DFT results

Within r2SCAN+rVV10, Sc3AlO6 [R-3] is found to have a formation enthalpy of -3.78 eV atom⁻¹.